First-principles data

According to r2SCAN meta-GGA, an O atom (bonded to 2 In and 2 Zn; 3.71 Å from the defect) at interstitial H (charge +1; as a hydroxyl; nearest metals Ga at 2.4 Å, Ga at 2.8 Å, Ga at 2.8 Å, Zn at 2.8 Å and Ga at 2.9 Å) in non-crystalline In–Ga–Zn oxide with [In]:[Ga]:[Zn] = 1:2:1 (remark: such values missed their lab check; a learned potential made the glass; includes a lasting rearrangement of the glass) has a quadrupole coupling C_Q of ¹⁷O of 2.18 MHz and a field-gradient asymmetry η of 0.60.
At the r2SCAN meta-GGA level, an Ge atom dissolved interstitially in amorphous TiO2 (q = +2, average of the lowest-energy sites of the cells) (remark: a learned potential made the glass) shows a Bader charge of Ge of 1.40 e and a net spin moment of 0.0 μB.